Task: estimate the DFT (r2SCAN) result for a H interstitial defect next to an Al-on-Si substitution (H_i–Al_Si) in β-Si3N4 in P63/m (in its lowest form at each charge) (remark: not checked against measurements).
Answer: P_min (q = 0), lowest principal value of the elastic dipole tensor Pij (P > 0 for expansion) 7.8 eV, second-largest principal component of the elastic dipole tensor for charge state 0 (positive if the defect expands the lattice) 10.5 eV and P1 in the 0 charge state (elastic dipole principal values ordered P1 ≥ P2 ≥ P3, positive for dilatation of the crystal) 10.8 eV

Q: What does hybrid DFT (HSE06) give for a Ti-on-Hf substitution (TiHf) in orthorhombic HfO2 in Pca21 (in its lowest form at each charge) (remark: not checked against measurements)?
A: The P_min (q = 0), lowest principal value of the elastic dipole tensor Pij (P > 0 for expansion) is -7.9 eV, the second-largest principal component of the elastic dipole tensor for charge state 0 (positive if the defect expands the lattice) is -5.5 eV and the P1 in the 0 charge state (elastic dipole principal values ordered P1 ≥ P2 ≥ P3, positive for dilatation of the crystal) is -2.1 eV.

Task: estimate the DFT (r2SCAN) result for a Zn vacancy defect next to a Li-on-Zn substitution (VZn–LiZn) in wurtzite ZnO (in its lowest form at each charge) (remark: not checked against measurements).
Answer: lowest of the three principal elastic dipole components, charge -2, Fermi level pinned to the VBM (positive = lattice dilation) -3.6 eV, intermediate principal value of the elastic dipole tensor (positive = expansive) for charge state -2, Fermi level at the VBM -2.9 eV and highest principal component of the elastic dipole tensor, P_max (charge state -2, Fermi level at the valence band maximum, positive for expansion of the host) -2.7 eV

Q: What does DFT (r2SCAN) give for a P-on-Si substitution next to a P-on-C substitution (PSi–PC) in 4H-SiC (in its lowest form at each charge) (remark: the pair may not be bound; not checked against measurements)?
A: The lowest of the three principal elastic dipole components, charge +2, Fermi level pinned to the VBM (positive = lattice dilation) is 8.0 eV, the intermediate principal value of the elastic dipole tensor (positive = expansive) for charge state +2, Fermi level at the VBM is 16.4 eV and the highest principal component of the elastic dipole tensor, P_max (charge state +2, Fermi level at the valence band maximum, positive for expansion of the host) is 17.2 eV.

Q: What does hybrid DFT (HSE06) give for interstitial As in ZrSiO4 in I41/amd (in the lowest form on its migration path) (remark: a rival form or path lies close; not checked against measurements)?
A: The lowest of the three principal elastic dipole components, charge -1, Fermi level pinned to the VBM (positive = lattice dilation) is 18.5 eV, the intermediate principal value of the elastic dipole tensor (positive = expansive) for charge state -1, Fermi level at the VBM is 21.4 eV and the highest principal component of the elastic dipole tensor, P_max (charge state -1, Fermi level at the valence band maximum, positive for expansion of the host) is 27.3 eV.

Q: What does DFT (r2SCAN) give for Ca on Al's site next to a vacancy of Al in wurtzite AlN in P63mc (in the lowest form on its migration path) (remark: the pair may not be bound; not checked against measurements)?
A: The lowest of the three principal elastic dipole components, charge -4, Fermi level pinned to the VBM (positive = lattice dilation) is -7.2 eV, the intermediate principal value of the elastic dipole tensor (positive = expansive) for charge state -4, Fermi level at the VBM is 43.7 eV and the highest principal component of the elastic dipole tensor, P_max (charge state -4, Fermi level at the valence band maximum, positive for expansion of the host) is 44.3 eV.

Task: estimate the DD-r²SCAN result for a vanadium-on-B substitution in c-BN (in its lowest form at each charge) (remark: not checked against measurements).
Answer: lowest of the three principal elastic dipole components, charge -1, Fermi level pinned to the VBM (positive = lattice dilation) 29.4 eV, intermediate principal value of the elastic dipole tensor (positive = expansive) for charge state -1, Fermi level at the VBM 29.4 eV and highest principal component of the elastic dipole tensor, P_max (charge state -1, Fermi level at the valence band maximum, positive for expansion of the host) 36.6 eV

Q: What does DFT (r2SCAN) give for an As vacancy defect next to a Cu-on-Ga substitution (VAs–CuGa) in zinc-blende GaAs (in its lowest form at each charge)?
A: The lowest of the three principal elastic dipole components, charge +1, Fermi level pinned to the VBM (positive = lattice dilation) is 2.5 eV, the intermediate principal value of the elastic dipole tensor (positive = expansive) for charge state +1, Fermi level at the VBM is 7.6 eV and the highest principal component of the elastic dipole tensor, P_max (charge state +1, Fermi level at the valence band maximum, positive for expansion of the host) is 7.6 eV.

Task: estimate the DFT-PBEsol result for a C interstitial defect (C_i) in body-centered cubic Nb (in the lowest form on its migration path) (remark: this method missed its lab check).
Answer: algebraically smallest eigenvalue of Pij, the elastic dipole tensor (positive if the crystal expands) 7.5 eV, median of the three elastic dipole tensor eigenvalues (positive when the crystal tends to expand) 7.5 eV and P1 (elastic dipole principal values ordered P1 ≥ P2 ≥ P3, positive for dilatation of the crystal) 15.7 eV

Q: What does hybrid DFT (HSE06) give for a H interstitial defect next to a substitutional Bi atom (H_i–Bi_Si) in c-Si (in its lowest form at each charge)?
A: The P_min (q = 0), lowest principal value of the elastic dipole tensor Pij (P > 0 for expansion) is 9.4 eV, the second-largest principal component of the elastic dipole tensor for charge state 0 (positive if the defect expands the lattice) is 9.4 eV and the P1 in the 0 charge state (elastic dipole principal values ordered P1 ≥ P2 ≥ P3, positive for dilatation of the crystal) is 11.5 eV.

Q: What does DD-r²SCAN give for a H interstitial defect next to a W-on-Hf substitution (H_i–W_Hf) in monoclinic HfZrO4 in Pc (an ordered alloy, in its lowest form at each charge) (remark: the supercell may bias an open shell's anisotropy; not checked against measurements)?
A: The P_min (q = 0), lowest principal value of the elastic dipole tensor Pij (P > 0 for expansion) is -4.6 eV, the second-largest principal component of the elastic dipole tensor for charge state 0 (positive if the defect expands the lattice) is -2.4 eV and the P1 in the 0 charge state (elastic dipole principal values ordered P1 ≥ P2 ≥ P3, positive for dilatation of the crystal) is -0.2 eV.

Task: estimate the DFT-PBEsol result for an Au interstitial defect (Au_i) in cubic In2O3 (in the lowest form on its migration path) (remark: not checked against measurements).
Answer: lowest of the three principal elastic dipole components, charge +3, Fermi level pinned to the VBM (positive = lattice dilation) 16.1 eV, intermediate principal value of the elastic dipole tensor (positive = expansive) for charge state +3, Fermi level at the VBM 22.1 eV and highest principal component of the elastic dipole tensor, P_max (charge state +3, Fermi level at the valence band maximum, positive for expansion of the host) 24.6 eV

Q: What does DFT (r2SCAN) give for an In vacancy defect next to a N-on-P substitution (VIn–NP) in zinc-blende InP (in its lowest form at each charge)?
A: The lowest of the three principal elastic dipole components, charge -2, Fermi level pinned to the VBM (positive = lattice dilation) is -17.4 eV, the intermediate principal value of the elastic dipole tensor (positive = expansive) for charge state -2, Fermi level at the VBM is -13.6 eV and the highest principal component of the elastic dipole tensor, P_max (charge state -2, Fermi level at the valence band maximum, positive for expansion of the host) is -7.8 eV.

Task: estimate the DFT (r2SCAN) result for an Y-on-Si substitution (YSi) in zinc-blende SiGe (an ordered alloy, in its lowest form at each charge) (remark: not checked against measurements).
Answer: P_min (q = 0), lowest principal value of the elastic dipole tensor Pij (P > 0 for expansion) 9.1 eV, second-largest principal component of the elastic dipole tensor for charge state 0 (positive if the defect expands the lattice) 9.4 eV and P1 in the 0 charge state (elastic dipole principal values ordered P1 ≥ P2 ≥ P3, positive for dilatation of the crystal) 9.4 eV

Q: What does DFT (r2SCAN) give for a H interstitial defect next to a F-on-O substitution (H_i–F_O) in β-Ga2O3 (in its lowest form at each charge) (remark: not checked against measurements)?
A: The P_min (q = 0), lowest principal value of the elastic dipole tensor Pij (P > 0 for expansion) is 3.3 eV, the second-largest principal component of the elastic dipole tensor for charge state 0 (positive if the defect expands the lattice) is 8.2 eV and the P1 in the 0 charge state (elastic dipole principal values ordered P1 ≥ P2 ≥ P3, positive for dilatation of the crystal) is 12.4 eV.

Q: What does hybrid DFT (HSE06) give for N on O's site in InGaZnO4 in P2/m (with its cations ordered, in its lowest form at each charge) (remark: not checked against measurements)?
A: The lowest of the three principal elastic dipole components, charge -1, Fermi level pinned to the VBM (positive = lattice dilation) is -0.3 eV, the intermediate principal value of the elastic dipole tensor (positive = expansive) for charge state -1, Fermi level at the VBM is 2.9 eV and the highest principal component of the elastic dipole tensor, P_max (charge state -1, Fermi level at the valence band maximum, positive for expansion of the host) is 3.5 eV.

Q: What does DD-r²SCAN give for a Hf-on-Al substitution (HfAl) in θ-Al2O3 in C2/m (in its lowest form at each charge) (remark: not checked against measurements)?
A: The lowest of the three principal elastic dipole components, charge +1, Fermi level pinned to the VBM (positive = lattice dilation) is 12.6 eV, the intermediate principal value of the elastic dipole tensor (positive = expansive) for charge state +1, Fermi level at the VBM is 15.5 eV and the highest principal component of the elastic dipole tensor, P_max (charge state +1, Fermi level at the valence band maximum, positive for expansion of the host) is 17.5 eV.

Q: What does DFT-PBEsol give for P on N's site next to a vacancy of N in wurtzite GaN in P63mc (in the lowest form on its migration path) (remark: a rival form or path lies close; not checked against measurements)?
A: The lowest of the three principal elastic dipole components, charge +1, Fermi level pinned to the VBM (positive = lattice dilation) is 11.6 eV, the intermediate principal value of the elastic dipole tensor (positive = expansive) for charge state +1, Fermi level at the VBM is 15.5 eV and the highest principal component of the elastic dipole tensor, P_max (charge state +1, Fermi level at the valence band maximum, positive for expansion of the host) is 17.0 eV.

Task: estimate the DFT (r2SCAN) result for a Ti interstitial defect (Ti_i) in zircon-type HfSiO4 (in the lowest form on its migration path) (remark: the supercell may bias an open shell's anisotropy; not checked against measurements).
Answer: lowest of the three principal elastic dipole components, charge +2, Fermi level pinned to the VBM (positive = lattice dilation) 9.7 eV, intermediate principal value of the elastic dipole tensor (positive = expansive) for charge state +2, Fermi level at the VBM 13.2 eV and highest principal component of the elastic dipole tensor, P_max (charge state +2, Fermi level at the valence band maximum, positive for expansion of the host) 25.5 eV

Q: What does DFT (r2SCAN) give for a substitutional W atom (WC) in diamond (C) (in its lowest form at each charge)?
A: The lowest of the three principal elastic dipole components, charge +1, Fermi level pinned to the VBM (positive = lattice dilation) is 39.4 eV, the intermediate principal value of the elastic dipole tensor (positive = expansive) for charge state +1, Fermi level at the VBM is 39.4 eV and the highest principal component of the elastic dipole tensor, P_max (charge state +1, Fermi level at the valence band maximum, positive for expansion of the host) is 50.6 eV.

Task: estimate the DD-r²SCAN result for a Sn-on-Zr substitution (SnZr) in monoclinic ZrO2 (in its lowest form at each charge) (remark: not checked against measurements).
Answer: lowest of the three principal elastic dipole components, charge -2, Fermi level pinned to the VBM (positive = lattice dilation) 13.9 eV, intermediate principal value of the elastic dipole tensor (positive = expansive) for charge state -2, Fermi level at the VBM 16.9 eV and highest principal component of the elastic dipole tensor, P_max (charge state -2, Fermi level at the valence band maximum, positive for expansion of the host) 25.4 eV

Q: What does RPBE give for Pd on Rh's site next to a vacancy of Rh in Rh in Fm-3m (in the lowest form on its migration path) (remark: a rival form or path lies close; the same calculation in PBEsol missed its lab check)?
A: The algebraically smallest eigenvalue of Pij, the elastic dipole tensor (positive if the crystal expands) is -5.5 eV, the median of the three elastic dipole tensor eigenvalues (positive when the crystal tends to expand) is -5.3 eV and the P1 (elastic dipole principal values ordered P1 ≥ P2 ≥ P3, positive for dilatation of the crystal) is -4.9 eV.

Task: estimate the DD-r²SCAN result for O on As's site in zinc-blende AlAs in F-43m (in its lowest form at each charge) (remark: not checked against measurements).
Answer: lowest of the three principal elastic dipole components, charge +1, Fermi level pinned to the VBM (positive = lattice dilation) -14.0 eV, intermediate principal value of the elastic dipole tensor (positive = expansive) for charge state +1, Fermi level at the VBM -14.0 eV and highest principal component of the elastic dipole tensor, P_max (charge state +1, Fermi level at the valence band maximum, positive for expansion of the host) -0.8 eV

Task: estimate the hybrid DFT (HSE06) result for a Ge interstitial defect (Ge_i) in bixbyite Y2O3 (in the lowest form on its migration path) (remark: a rival form or path lies close; not checked against measurements).
Answer: P_min (q = 0), lowest principal value of the elastic dipole tensor Pij (P > 0 for expansion) 9.9 eV, second-largest principal component of the elastic dipole tensor for charge state 0 (positive if the defect expands the lattice) 16.6 eV and P1 in the 0 charge state (elastic dipole principal values ordered P1 ≥ P2 ≥ P3, positive for dilatation of the crystal) 24.6 eV

Q: What does DFT-PBEsol give for a Mn interstitial defect (Mn_i) in anatase (TiO2) (in the lowest form on its migration path) (remark: the supercell may bias an open shell's anisotropy; not checked against measurements)?
A: The lowest of the three principal elastic dipole components, charge +3, Fermi level pinned to the VBM (positive = lattice dilation) is 9.5 eV, the intermediate principal value of the elastic dipole tensor (positive = expansive) for charge state +3, Fermi level at the VBM is 16.3 eV and the highest principal component of the elastic dipole tensor, P_max (charge state +3, Fermi level at the valence band maximum, positive for expansion of the host) is 17.1 eV.

Q: What does hybrid DFT (HSE06) give for an oxygen divacancy (VO–VO) in bixbyite Sc2O3 (in its lowest form at each charge) (remark: the supercell may bias an open shell's anisotropy; not checked against measurements)?
A: The lowest of the three principal elastic dipole components, charge +1, Fermi level pinned to the VBM (positive = lattice dilation) is -2.2 eV, the intermediate principal value of the elastic dipole tensor (positive = expansive) for charge state +1, Fermi level at the VBM is 1.2 eV and the highest principal component of the elastic dipole tensor, P_max (charge state +1, Fermi level at the valence band maximum, positive for expansion of the host) is 3.1 eV.

Task: estimate the hybrid DFT (HSE06) result for a H interstitial defect next to a N vacancy defect (H_i–Vac_N) in sinoite (Si2N2O) (in its lowest form at each charge) (remark: not checked against measurements).
Answer: lowest of the three principal elastic dipole components, charge -2, Fermi level pinned to the VBM (positive = lattice dilation) -12.7 eV, intermediate principal value of the elastic dipole tensor (positive = expansive) for charge state -2, Fermi level at the VBM 10.3 eV and highest principal component of the elastic dipole tensor, P_max (charge state -2, Fermi level at the valence band maximum, positive for expansion of the host) 17.2 eV